According to DFT-HSE06, a N_C-P_Si pair in 4H-SiC (in its lowest form at each charge) (remark: the pair may not be bound; not checked against measurements) has a (+2/0) charge transition level above the VBM at -1.5% hydrostatic volume change of 2.104 eV, a (+2/0) charge transition level above the VBM at +1.5% hydrostatic volume change of 1.992 eV, a defect level E(+2/0) − Ev, (001) biaxial strain of -2% of 2.129 eV, a defect level E(+2/0) − Ev, (001) biaxial strain of +2% of 1.771 eV, a (+2/0) charge transition level above the VBM at -1% strain under uniaxial stress along [100], most favorable defect orientation of 1.977 eV and a (+2/0) charge transition level above the VBM at +1% strain under uniaxial stress along [100], most favorable defect orientation of 1.957 eV.
At the optB88-vdW//rev-vdW-DF2 level, SiCl₃CH₃ surface species on a Mo₃Si(110) slab with silicon termination (remark: the same calculation in rev-vdW-DF2 missed its lab check) shows an E_ads (negative if bound) of -0.58 eV and an energy of formation from CH₄(g), SiH₄(g), HCl(g) and H₂(g) of -3.04 eV.
At the RPBE ΔSCF on r²SCAN+rVV10 geometries level, a C atom (in CH3; bonded to 3 H, and to 3 W of the surface) of reacted SiMe3(NHSiMe3) (split into C5H16NSi2 (on W) and CH3 (on W)) on bare (110)-oriented tungsten surface (coverage 0.88 per nm²) (remark: not checked against measurements; other products may be lower) shows a core-level C 1s binding-energy shift (relative to C bonded to 3 H and Si in gaseous SiMe3(NHSiMe3), after adding the adsorbate-free surface's work function) of -0.47 eV.
At the DFT-r2SCAN level, W migration by the interstitial mechanism in Ta4N3 [I4/mmm] (an ordered alloy) shows a q_Bader(W) at the transition state of -0.05 e, a μ(W) at the transition state of 0.0 Bohr magnetons, a relaxation volume ΔV_rel at the transition state of 25.8 Å³, a nearest tungsten-nitrogen distance at the transition state of 2.20 Å and a nearest tungsten-tantalum distance at the transition state of 2.36 Å.
At the r²SCAN+rVV10 level, a freestanding ZrO₂ membrane with (011) faces and 8 cation layers, derived from the polar oIII polymorph (Pca2_1) (polar axis c, with 3 H2O taken up on each face and 1 × (H⁺ taken off on the positive face and H⁺ added on the negative face) per 38 Å² cell) (remark: not checked against measurements; rough, as the bare film leaves this phase) shows a cumulative H₂O adsorption energy per cell on the initially bare film (negative if energetically favoured) of -7.866 eV.
At the CCSD(T)//ωB97X-D3(BJ) level, the WHCl + Cl⁻ channel of DEA to gaseous WHCl₂ (remark: not checked against measurements) shows a 0 K thermochemical limit for the reaction of 0.95 eV.
At the a mean-field microkinetic model on rev-vdW-DF2 (worse than guessing on published processes) level, the TiBr₄/SiH₃CH₃ thermal ALD process for TiSi₂ on Si-terminated TiSi₂(111) (C54 phase) (doses: 10 Pa for 2 s then 100 Pa for 10 s, with 5 s purges) (remark: this model missed its lab check; saturation is unsure, as dense layers rebuild the surface; no growth of TiSi2, with solid SiC favoured; that may be false, as this functional puts deposition too far uphill; not yet steady) shows a net number of Si atoms deposited per unit area per cycle at 100 °C of 0.00 atoms/nm² and a net number of Ti atoms deposited per unit area per cycle at 100 °C of 0.00 atoms/nm².
At the r²SCAN ΔSCF on HSE06 geometries level, an O atom (bonded to 2 Si at 1.62 to 1.73 Å with an angle of 153°; 1.7 Å from the defect's centre; at the Si/SiO2 interface at the channel's upper face) at a Si dangling bond (backed by two Si and one O) (charge -1; 0.2 Å into the Si from the Si/SiO2 interface at the channel's upper face) in a stack of La-doped HfO2/SiO2 on Si(001) (remark: atoms' shifts narrowly missed their lab check; one small model of the interface) shows an O 1s core-level shift relative to the mean binding energy inside the defect-free amorphous SiO₂ on the channel's upper face of -2.15 eV.
According to DFT-PBEsol, the band of the rock of CH3 bonded to N (the 2nd highest in wavenumber of 3 such; 3 modes per cell) at the reacting site after the step SiMe3(NMe2) → SiMe3* + NMe2* on pristine m-HfO₂(-111) surface (1.3 nm² cell) (remark: such values missed their lab check in r2SCAN+rVV10; the product may have lower forms) has an intensity-weighted band center in the harmonic approximation of 1097 cm-1.
At the RPBE-D3(0) on r²SCAN+rVV10 geometries level, an isolated CH₄ molecule on unsupported graphene with a V6 pore (one hexagon removed) lined by 6 O atoms in place of C (remark: r2SCAN+rVV10 missed its lab check on the few such cases measured; partly strain, at r2SCAN+rVV10's lattice constant) shows a relative energy of the membrane-crossing TS (free gas + sheet = 0) of 0.93 eV and a through-plane migration barrier (physisorbed state → TS) of 1.07 eV.
At the DFT-r2SCAN level, an O atom (bonded to 3 In; 2.67 Å from the defect) at interstitial H (charge -1; as H on metal; nearest metals In at 1.8 Å, In at 1.9 Å, Ga at 2.8 Å, In at 3.4 Å and Ga at 3.5 Å) in amorphous In-Ga-Zn oxide (In:Ga:Zn = 2:1:1) (remark: not checked against measurements; a learned potential made the glass; usually not the lowest form at this charge; without the cell's charged background, about 0.2 eV higher per unit of positive charge; with the core hole its sign may differ) shows an O 1s XPS binding energy shift (initial-state approximation) referenced to the mean of all O sites in the defect-free film of -0.67 eV and an initial-state ΔBE(O 1s) vs. the same atom without the defect of -0.16 eV.
At the harmonic transition-state theory on RPBE//rev-vdW-DF2 level, the reaction C2H5* → CH3CH* + H* on Pt(111) shows a log10 of the rate constant of the forward reaction in s⁻¹ at 200 °C of 4.4, a log10 of the rate constant of the forward reaction in s⁻¹ at 300 °C of 5.8, a log10 of the rate constant of the forward reaction in s⁻¹ at 400 °C of 6.8 and a log₁₀(k_−1/s⁻¹), reverse step, per site with θ = 1 for each reacting adsorbate, T = 300 °C of 6.7.